compound & symmetry & case & functional & remark & result \\
\hline
isolated neutral B–Ar diatomic system & - & lowest electronic state found, relative to the separate atoms & scalar-relativistic CCSD(T) & not checked against measurements & energy relative to the separated atoms at R = 0.07 Å 11575.0 eV; energy relative to the separated atoms at R = 0.1 Å 6864.8 eV; energy relative to the separated atoms at R = 0.125 Å 4838.9 eV; energy relative to the separated atoms at R = 0.15 Å 3595.0 eV; energy relative to the separated atoms at R = 0.2 Å 2192.1 eV; energy relative to the separated atoms at R = 0.25 Å 1430.5 eV \\
the gas-phase dissociative ionization e⁻ + SiHF2 → SiF2 + H⁺ + 2 e⁻ & - & - & B2GP-PLYP-D3(BJ)//ωB97X-D3(BJ) & not checked against measurements & thermochemical onset at 0 K 15.33 eV \\
amorphous In-Zn-O with In:Zn = 1:3 & - & O atom (bonded to 1 In and 3 Zn; 3.09 Å from the defect) at interstitial H (charge -1; as H on metal; nearest metals Zn at 1.6 Å, Zn at 1.9 Å, In at 2.9 Å, Zn at 3.0 Å and Zn at 3.0 Å) & LAK on r2SCAN geometries & such values missed their lab check; a learned potential made the glass; usually not the lowest form at this charge & ¹⁷O quadrupolar coupling constant C_Q 3.19 MHz \\
amorphous In-Ga-Zn oxide (In:Ga:Zn = 5:1:3) & - & O atom (neighbours Zn at 2.08 Å (which has 4 O), In at 2.14 Å (5 O), In at 2.15 Å (5 O), In at 2.28 Å (6 O); 2.69 Å from the defect) at an O vacancy (charge 0; the missing O was bonded to 2 In and 2 Zn; nearest metals In at 1.4 Å, Zn at 1.8 Å, Zn at 2.6 Å, In at 2.6 Å and Zn at 3.1 Å), 1 eV broadening, energy scale calibrated to ZnO's measured peak & r2SCAN with half a core hole & such values missed their lab check; a learned potential made the glass & X-ray absorption onset E$_{onset}$ at the O K edge (0.25 Mb criterion) 531.32 eV; O K-edge XAS centroid (528–548 eV) 538.21 eV; location of the 1st of 4 maxima in the O K-edge absorption cross-section 533.3 eV; energy of the 2nd of 4 maxima in the oxygen K-edge X-ray absorption spectrum 535.6 eV; O K-edge XANES peak position (peak 3 of 4) 540.5 eV; O K-edge XANES peak energy (peak 4 of 4) 545.9 eV \\
vacant O site in amorphous In–Ga–Zn oxide (In:Ga:Zn = 2:3:1) & - & 174-atom sample no. 1 & DD-PBE0 & a learned potential made the glass; not checked against measurements & migration energy for long-range transport measured from the global-minimum site, charge state +2 1.65 eV \\
F interstitial at the Σ5 (310)/[001] symmetric tilt GB in NiSi$_{2}$ (fluorite structure) & - & one solute atom per 0.92 nm² & r²SCAN & not checked against measurements; the fracture surfaces are metastable; the cut leaves faces that lie above the crystal's plain ones & free-surface minus interface segregation energy per solute atom (Rice-Wang, negative = embrittling), with the most stable site on either fracture surface -1.56 eV; ΔW$_{sep}$ per unit area with the solute on its preferred fracture surface, at the most stable site -0.27 J m-2; surface binding energy of the solute with respect to an interstitial site in bulk NiSi$_{2}$, most stable site on either fracture surface, negative for binding -3.96 eV \\
rock-salt MgO with 4 Be for Mg in 16 formula units & - & one quasi-random cell, (111) film at -2% biaxial strain, space group P1 & GGA-PBEsol & not checked against measurements; for one orientation of the dopants & strain energy relative to the unstrained cell 13.2 meV per formula unit; average biaxial stress (+ tensile, − compressive) -5.1 GPa \\
Si2ON2 & Cmc21 & interstitial Co & r2SCAN with HSE06 band edges & a lower state may be missing & highest stable charge state 2 e \\
OH-terminated α-cristobalite SiO$_{2}$(101) (4.9 single silanols/nm²) & - & etch step (*O)3Si(CH3) + O(g) → (*O)3Si(CH2•) + OH(g) (O• taking H), 1.63 nm² cell & rev-vdW-DF2//r2SCAN+rVV10 & not checked against measurements & energy of adsorption before the reaction step (negative if bound) -0.32 eV; net reaction energy including product desorption, relative to the separated reactants -0.10 eV \\
gas-phase DEA reaction IrO$_{2}$Br$_{2}$ + e⁻ → IrOBr$_{2}$⁻ + O & - & - & r2SCAN-D4//ωB97X-D3(BJ) & not checked against measurements & thermochemical onset at 0 K 1.05 eV \\
sapphire (aluminum oxide) & - & Ru replacing Al, net spin 0 μB at charge -1 and 1 μB at charge -2 & HISS & one charge is never the lowest (negative U); this method missed its lab check & ε(−1/−2) − E$_{v}$ 8.52 eV; E$_{c}$ − ε(−1/−2) 0.93 eV \\
Ir(111) surface carrying 1.3 adsorbed hydrogen atoms per nm², with no termination before adsorption & - & removal of one surface atom as IrH(g), 0.76 nm² cell & r2SCAN+rVV10 & not checked against measurements; an upper bound & energy of removal at the most favourable site found, using surface ligands where any are needed 8.92 eV \\
Si nitride Si-N scission by HF (Si(NH$_{2}$)$_{3}$-NHSiH$_{3}$ cluster, aqueous phase) & - & 3 further explicit waters, etchant at 1 mol/L, associative path & r2SCAN-D4/SMD//B3LYP-D4 & this method missed its lab check; in ωB97M-V/SMD it lies below a neighboring minimum, so is no barrier from that side & free energy of the hydrogen-transfer transition state TS2 with respect to the isolated reactants at 25 °C -8.2 kJ/mol; relative Gibbs energy of TS4 (Si-N bond breaking, 25 °C, separated reactants set to zero) -11.2 kJ/mol \\
β-Ga2O3 & C2/m & Cu on Ga's site, on the 4i site with 6 O neighbours at a mean 2.00 Å & r²SCAN & - & d$_{min}$(Cu–O), q = 0 1.94 Å; displacement of Cu from the lattice site in charge state 0 0.05 Å; d$_{min}$(Cu–O), q = -1 1.94 Å; displacement of Cu from the lattice site in charge state -1 0.02 Å \\
amorphous phase of In-Ga-Zn-O with 1:1:4 cation stoichiometry & - & O atom (bonded to 4 Zn; 3.67 Å from the defect) at an O vacancy (charge +2; the missing O was bonded to 1 In, 1 Ga and 1 Zn; nearest metals Ga at 1.9 Å, In at 2.1 Å, Zn at 2.3 Å, Zn at 3.2 Å and Zn at 3.3 Å) & HSE06 on r2SCAN geometries & such values missed their lab check; a learned potential made the glass; includes a lasting rearrangement of the glass & ¹⁷O quadrupolar coupling constant C_Q 1.35 MHz \\
amorphous phase of In-Ga-Zn-O with 4:2:3 cation stoichiometry & - & O atom (bonded to 2 In and 2 Zn; 2.40 Å from the defect) at an O vacancy (charge +2; the missing O was bonded to 2 In, 1 Ga and 1 Zn; nearest metals Ga at 2.1 Å, In at 2.4 Å, In at 2.5 Å, Zn at 2.7 Å and In at 3.0 Å) & HSE06 on r2SCAN geometries & such values missed their lab check; a learned potential made the glass & ¹⁷O quadrupolar coupling constant C_Q -2.00 MHz \\
rutile TiO$_{2}$ with 2 Ti replaced by La and 2 interstitial hydrogen in a supercell of 8 formula units & - & lowest arrangement found, stress-free, space group P-1 & r2SCAN+rVV10 & not checked against measurements; the rutile cell is probably only metastable; the rutile cell is partly reconstructed & ECN of La 5.6; Δr$_{max}$(La) from the ideal site 0.81 Å; Δr$_{max}$(O) from the ideal site 0.77 Å; average length of the bonds to hydrogen 0.974 Å; length of the shortest bond to any hydrogen atom 0.974 Å; ECN of H 1 \\
zinc-blende boron nitride & - & Be replacing B, in the growth that favours it most, with chemical potentials relative to the elements of -1.33 eV for Be and -1.6 eV for B & r2SCAN with HSE06 band edges & not checked against measurements & formation energy at the VBM for charge state 0 2.50 eV; formation energy at the VBM for charge state -1 3.12 eV; energy of defect formation with the Fermi level at the gap centre 0.23 eV \\
protolytic ligand substitution of ScCl$_{3}$(g) with HN(CH$_{3}$)$_{2}$(g) that produces Sc(N(CH$_{3}$)$_{2}$)Cl$_{2}$(g) and releases HCl(g) & - & - & collision-limit rate theory on ωB97M-V//ωB97X-D3(BJ) & this method missed its lab check on rates; no saddle was found, and the real rate may be far lower; the pair may be trapped as a complex & log10 of an upper limit on the rate constant (cm³ molecule⁻¹ s⁻¹) at 100 °C in the high-pressure limit -21.3; log10 of an upper limit on the rate constant (cm³ molecule⁻¹ s⁻¹) at 200 °C in the high-pressure limit -18.9; log10 of an upper limit on the rate constant (cm³ molecule⁻¹ s⁻¹) at 300 °C in the high-pressure limit -17.4; log10 of an upper limit on the rate constant (cm³ molecule⁻¹ s⁻¹) at 400 °C in the high-pressure limit -16.3 \\
interstitial O in amorphous In-Ga oxide (In:Ga = 1:5) & - & at a site where it rests at charge 0 as a peroxide ion, with O bonded to Ga at 1.88 Å, Ga at 1.96 Å, and O bonded to Ga at 1.87 Å, Fermi level at the conduction band minimum, against ½O2 & HISS & a learned potential made the glass; not checked against measurements, and a related check on crystals missed; a single hole may be bound too weakly; one site in one model & defect formation energy E^f[X^q] for q = -1 0.01 eV \\
wurtzite GaN co-doped with Mg (8.33% of cation sites) and Hf (8.33% of cation sites) & - & (0001) film at -2% biaxial strain, one quasi-random Ga40Mg4Hf4N48 cell & DFT-LDA & the same calculation in r2SCAN+rVV10 missed its lab check & optical dielectric constant normal to the c-axis 5.74; high-frequency dielectric constant parallel to the c axis 6.06 \\
zinc(II) oxide (ZnO) & - & F replacing O, in the growth that favours it most, with chemical potentials relative to the elements of -3.9 eV for F and -3.28 eV for O & r2SCAN with HSE06 band edges & not checked against measurements & formation energy at the VBM for charge state +1 -2.10 eV; energy of defect formation with the Fermi level at the gap centre -0.83 eV \\
gaseous IrH(CH3O)(acac) & - & acac: acetylacetonate & ωB97X-D3(BJ) & - & net dipole moment 5.16 D \\
SiMeCl3 adsorbed on β-Si3N4(0001) with 6.0 NH2 and 6.0 NH per nm² & - & coverage 0.67 per nm², intact & r2SCAN+rVV10 & - & minimum non-bonding separation of adsorbate Cl from surface H 2.67 Å; maximum adsorption-induced Si–Cl bond length change 0.015 Å; maximum adsorption-induced Si–C bond length change -0.005 Å; maximum adsorption-induced C–H bond length change 0.001 Å \\
gaseous Zn(SMe)2 & - & name: bis(methanethiolato)zinc & ωB97M-V without VV10//ωB97X-D3(BJ) & - & net dipole moment 1.79 D \\
the reaction NH3* → NH2* + H* on Al-terminated RuAl(100) & - & - & harmonic transition-state theory on RPBE//rev-vdW-DF2 & - & 200 °C forward rate constant, log10(k/s⁻¹) 2.6; 300 °C forward rate constant, log10(k/s⁻¹) 4.3; 400 °C forward rate constant, log10(k/s⁻¹) 5.5; log10(k$_{rev}$/s⁻¹) at 300 °C, per site at unit coverages 1.1; log10 of the reactive sticking coefficient at 300 °C -6.7 \\
gas-phase dissociation BMe2(SiCl3)⁻ → BMe2 + SiCl3⁻ & - & - & ωB97M-V//ωB97X-D3(BJ) & not checked against measurements & energy change on dissociation at 0 K 1.87 eV \\
Al adatom on Al/Mo-terminated A15 Mo3Al(211) & - & ideal cut, lowest-energy termination & GGA-PBEsol & not checked against measurements; this ideal face wouldn't be stable in equilibrium & effective formation energy with chemical potentials set by the stoichiometric bulk crystal at 300 °C -0.39 eV \\
platinum silicide (PtSi) & #62 & random distribution of Si on the Pt sublattice, 3.0 per 100 lattice sites, or 6% of the Pt sites, atoms at rest, averaged over directions & r2SCAN + Kubo-Greenwood on PBEsol geometries & not checked against measurements; the perfect host distorts too; part may come from the host's own distortion; many defects may have changed form on relaxing & residual resistivity ρ$_{0}$ 96.9 μΩ cm; residual resistivity per unit defect concentration 32 μΩ cm per % of sites \\
F on S's site beside a vacancy of S in the same plane in free-standing monolayer 2H-MoS2 & - & - & rev-vdW-DF2 & not checked against measurements & association energy for neutral pair from neutral constituents (positive if bound) 0.29 eV \\
amorphous phase of InGaZnO$_{4}$ (3 K/ps quench) & - & O atom (bonded to 1 In and 2 Ga; to 2 In and 2 Ga without the defect; 1.80 Å from the defect) at interstitial H (charge -1; as a hydroxyl; nearest metals Ga at 2.4 Å, Ga at 2.4 Å, In at 2.6 Å, In at 2.7 Å and In at 2.9 Å) & r²SCAN & not checked against measurements; a learned potential made the glass; metals trap two of the electrons, and in HSE06 such forms are almost never as stable as charge +1; without the cell's charged background, about 0.2 eV higher per unit of positive charge; with the core hole its sign may differ & initial-state O 1s core-level binding energy shift relative to the O average in the defect-free film -0.28 eV; defect-induced initial-state shift in the O 1s binding energy of the same atom -0.50 eV \\
Nb$_{5}$Ga$_{13}$ intermetallic & #65 & r2SCAN structure, axes c < a < b & GGA-PBEsol & - & G/A (ballistic) across (001) 0.327 ×10¹⁵ S/m²; G/A (ballistic) across (100) 0.267 ×10¹⁵ S/m²; G/A (ballistic) across (010) 0.185 ×10¹⁵ S/m²; G/A (ballistic) across (110) 0.267 ×10¹⁵ S/m²; G/A (ballistic) across (101) 0.286 ×10¹⁵ S/m²; G/A (ballistic) across (011) 0.327 ×10¹⁵ S/m² \\